DFT results

## Zr3NbC4 (R-3m), +2% biaxial strain in the (0001) plane, other dimensions held
PBEsol results
⟨d_NN⟩: 2.325 angstrom
shortest Nb–neighbor distance in the first coordination shell: 2.287 angstrom
maximum distance from Nb to its first-shell neighbors: 2.287 angstrom